Simulation summary

DFT (PBEsol) run on Sb2O3 (diantimony trioxide) [Fdd2] finished: me* = 0.92 m_0
r2SCAN meta-GGA run on GaSc5N6 [P-6m2], +1.5% uniaxial strain along [0001] finished: me* = 0.57 m_0
DFT (PBEsol) run on Pb2HfTiO6 [Fm-3m], +2.4% uniaxial strain along [110] finished: me* = 0.29 m_0
DFT-LDA run on LuTaO4 (lutetium orthotantalate) [P-4m2] (remark: doubtful) finished: me* = 0.62 m_0
DFT (PBEsol) run on monoclinic tungstic oxide [P21/c] (remark: doubtful) finished: me* = 0.44 m_0; vs experimental value: electron mass = 0.9 m_e (298 K, approximate value)
PBE+rVV10L run on WMoSe2Te2 [P3m1], -0.5% biaxial strain in the (0001) plane finished: me* = 0.44 m_0
PBE+SOC run on CdZnF4, two-dimensional structure, +2.4% uniaxial strain along a shortest lattice vector finished: me* = 0.55 m_0
rVV10 run on Sn4S2TeSe [Pm], -1.2% biaxial strain in the (001) plane (remark: doubtful: the k-points may have missed a band edge, or a crossing of bands) finished: me* = 0.38 m_0
DFT (PBEsol) run on MgCd4ZnS6 [P3m1], -2.4% biaxial strain in the (10-10) plane finished: me* = 0.16 m_0
RPBE run on WMoO4 [Cm] (remark: doubtful) finished: me* = 0.66 m_0
DFT (PBEsol) run on Mg5CdO6 [Cm] finished: me* = 0.32 m_0
DFT (PBEsol) run on GeSiO4 [P63], +3% uniaxial strain along [0001] finished: me* = 0.54 m_0
DFT-LDA run on Li4TiO4 (lithium orthotitanate) [Cmcm], +0.5% uniaxial strain along [001] (remark: doubtful: the k-points may have missed a band edge, or a crossing of bands) finished: me* = 4.20 m_0
rev-vdW-DF2 run on WMo3Se3Te5 [P3m1] finished: me* = 0.68 m_0
DFT (PBEsol) run on CsLiTaNbO6 [R3m] finished: me* = 1.01 m_0
r2SCAN meta-GGA run on α-vanadia, -1.2% biaxial strain in the (001) plane finished: me* = 3.01 m_0